| compound | case | functional | net spin on the atom (in its Voronoi cell) [electrons] |
|---|---|---|---|
| 4H-silicon carbide | Mg-Si pair (Mg_Si–Si_C), 4H polytype, charge -1, spin 1/2, on the quasi-cubic site of C and the quasi-cubic site of Si, about C3v symmetry, nucleus: Si with 4 C at 1.90 to 1.91 Å, 3.26 Å from the atom with the most spin | DD-PBE0 on HSE06 geometries | 0.006 |